[HSE06 hybrid DFT] CsFMoO3 (Cm): computed E_g = 3.71 eV
[HSE06 hybrid DFT] Br2FGeK (P21/m): computed E_g = 4.29 eV